First-principles data

Q: What does HSE06 + SOC give for holes in CaMgP2Se6 (space group R3)?
A: The S at carrier concentration 1e+18 cm⁻³ and T = 900 K is 787 uV/K, the S at carrier concentration 1e+19 cm⁻³ and T = 900 K is 589 uV/K, the S at carrier concentration 1e+20 cm⁻³ and T = 900 K is 391 uV/K and the S at carrier concentration 1e+21 cm⁻³ and T = 900 K is 199 uV/K.

Q: What does HSE06 + SOC give for p-type conduction in cubic CaSnF6 (space group Fm-3m, #225) (remark: The holes are so heavy that they may hop rather than move in bands, which the calculation assumes)?
A: The S at carrier concentration 1e+18 cm⁻³ and T = 900 K is 903 uV/K, the S at carrier concentration 1e+19 cm⁻³ and T = 900 K is 705 uV/K, the S at carrier concentration 1e+20 cm⁻³ and T = 900 K is 506 uV/K and the S at carrier concentration 1e+21 cm⁻³ and T = 900 K is 308 uV/K.

Task: estimate the HSE06 + SOC result for p-type conduction in monoclinic Sn2Te5 (space group C2/m, #12).
Answer: S at carrier concentration 1e+18 cm⁻³ and T = 900 K 126 uV/K, S at carrier concentration 1e+19 cm⁻³ and T = 900 K 234 uV/K, S at carrier concentration 1e+20 cm⁻³ and T = 900 K 133 uV/K and S at carrier concentration 1e+21 cm⁻³ and T = 900 K 92 uV/K

Q: What does r2SCAN + SOC give for p-type conduction in cuprite-type Ag2O (remark: The undoped crystal's own electrons and holes change the coefficient by 10 μV/K or more up to 10¹⁹ per cm³ at 300 K, up to 10²⁰ at 600 K and up to 10²⁰ at 900 K, and the second set's often at heavier doping and lower temperature too. Those values, of which some even have their sign reversed, hang on the gap, and on giving electrons and holes the same relaxation time. r2SCAN usually makes a gap too narrow. HSE06 gives these bands a gap of 0.99 eV)?
A: The S at carrier concentration 1e+18 cm⁻³ and T = 900 K is -61 uV/K, the S at carrier concentration 1e+19 cm⁻³ and T = 900 K is -41 uV/K, the S at carrier concentration 1e+20 cm⁻³ and T = 900 K is 144 uV/K and the S at carrier concentration 1e+21 cm⁻³ and T = 900 K is 168 uV/K.